Computed values

Compound	Space group	Case	Method	Remark	Result	experiment
SnCO4	I-4	(100) surface, 9.7 Å film	HSE06@PBE	-	valence band maximum below the vacuum level 9.70 eV	-
BiAsSb2S6	Cm	-	GW (G0W0@PBEsol)	-	computed bandgap 1.26 eV	-
3C-elemental silver	-	(111) slab, 12.0 Å film	revPBE	-	computed bandgap 0.00 eV	bulk Ag (Fm-3m): band gap 0 eV (a metal, no gap)
alpha-CdSO4	Pmn21	(100) surface, 6.5 Å film	SevenNet-l3i5 (machine-learned potential)	-	γ_surf 0.31 J/m2	-
arsenic(III) telluride	C2/m	sheet, 1 layer	HSE06@PBE	-	valence band maximum below the vacuum level 4.98 eV	-
Pb2SSe	R-3m	neutral S-on-Se antisite, 28-atom cell, from the pure elements	PET-OMAD-S (machine-learned potential)	-	defect formation enthalpy ΔHf -0.02 eV	-
ordered PdGe0.5Si0.5	Cm	-	PBEsol	-	electronic density of states near the Fermi level (within about 0.4 eV) 0.263 states/eV per atom	-
SnNbVS6	Cm	-	PBE+D3(BJ)	-	average volume per atom 19.2 Å^3/atom	-
strontium diiodide	Pnma	(100) slab, 18.9 Å film	HSE06@PBE	-	conduction band minimum below the vacuum level 2.14 eV	-
intermetallic Tb3Al	Pm-3m	-	PBE	-	average volume per atom 26.6 Å^3/atom	-
barium diazenide	C2/c	(010) slab, 8.7 Å film	PBE	doubtful: it includes the strain energy of another functional's geometry	γ_surf 0.56 J/m2	-
sinoite (disilicon dinitride oxide)	-	(110) slab, 9.4 Å film	PBE	doubtful: it includes the strain energy of another functional's geometry	γ_surf 1.81 J/m2	-
indium(II) telluride	P-6m2	sheet, 2 layers	PBE+D3(BJ)	-	hole effective mass mh* harmonically averaged over directions 1.084 mₑ	-
HfTiN2Cl2	P21/m	-	LDA	doubtful: it includes the strain energy of another functional's geometry	ΔEf -1.98 eV per atom	-
Heusler InCu2Lu	Fm-3m	Ag dopant on an In site, 1 in 8	PBE	-	substitutional energy 0.72 eV	-
platinum	Fm-3m	(110) slab, 12.6 Å film	revPBE+SOC	-	electronic density of states near the Fermi level (within about 0.2 eV) 1.720 states/eV per atom	-
Ta2N	P-3m1	(10-10) surface, 13.4 Å film	LDA	-	electronic density of states near the Fermi level (within about 0.2 eV) 0.574 states/eV per atom	-
ordered AlP0.5As0.5	R3m	-	PBEsol	-	static dielectric constant ε0 11.0	-
ferrous selenide	-	sheet	LDA	doubtful	electronic density of states near the Fermi level (within about 0.4 eV) 0.723 states/eV per atom	-
Cd4S2SeTe	R3m	-	PBEsol	-	bulk modulus B0 52 GPa	-
PtSSe	P2_1/m	-	vdW-DF-cx	doubtful	electronic density of states near the Fermi level (within about 0.2 eV) 0.165 states/eV per atom	-
CaPd2P2 (calcium palladium phosphide)	I4/mmm	neutral P vacancy, 25-atom cell	PBEsol	-	electronic density of states near the Fermi level (within about 0.4 eV) 0.413 states/eV per atom	-
anti-ThCr2Si2-type BiGd2O2	-	(101) slab, 3.7 Å film	PBEsol	-	electronic density of states near the Fermi level (within about 0.2 eV) 0.326 states/eV per atom; spin polarisation of the electronic states near the Fermi level -3.59 %; maximum atom-resolved spin moment 6.757 μ_B	-
scandium orthotantalate	C2/c	neutral Ta vacancy, 24-atom cell	optB88-vdW	-	net μ_spin per cell 5 μ_B; maximum atom-resolved spin moment 0.865 μ_B	-